Computed values

crystal; method; result
P-4m2 InGaAs2(100) [zincblende (110)] on P3221 SiO2(01-11); r2SCAN+rVV10; shortest distance across 1.80 Å
P6/mmm SrAg5(0001) on R-3 MgPSe3(0001); r2SCAN+rVV10; "shortest distance across 2.59 Å; interface dipole -0.636 eV"